Calculated properties

Compound; Symmetry; Functional; Remark; Formation energy [eV/atom]
BaHfSiO₅; C2/c, no. 15; r²SCAN+D3(BJ)-ATM; doubtful: it includes the strain energy of another functional's geometry; -3.44
TlCdInI2Br4; C2; optB88-vdW; -; -1.02
KNa2As; Fm-3m; DFT-PBEsol; -; -0.36
intermetallic Au₂Ag₃; C2/m, no. 12; DFT-PBEsol; -; -0.05
LaCN₂Br; P2₁/m, no. 11; DFT (LDA); doubtful: it includes the strain energy of another functional's geometry; -1.39
K2Na2SiO4; C2/m; DFT-HSE06; -; -1.53
AgCdSn; I4mm; DFT-PBEsol; -; 0.01
Ti₆Al₂C (titanium aluminum carbide); Fm3̄m, no. 225; DFT-HSE06; -; -0.47
RbSr₂TlI₆ (rubidium strontium thallium iodide); R3, no. 146; DFT-r2SCAN; -; -1.80
Sb4AsPS4; Cm; HSE06+D3(BJ); -; -0.27
In2Al3As3Sb2; Imm2; DFT-PBEsol; -; -0.21
KNaPbHgCl₆; R3, no. 146; DFT-HSE06; -; -1.35
In₅GaN₆ (indium gallium nitride); P31m, no. 157; optB86b-vdW; doubtful: it includes the strain energy of another functional's geometry; -0.12
NaZrS₂ (sodium zirconium sulfide); R3̄m, no. 166; PET-MAD-S 1.6 (machine-learned potential); -; -1.77
intermetallic ScAuAg; I4mm, no. 107; SCAN; -; -0.75
ordered In₀.₅Ga₀.₅N; Cm, no. 8; DFT-PBEsol; -; -0.24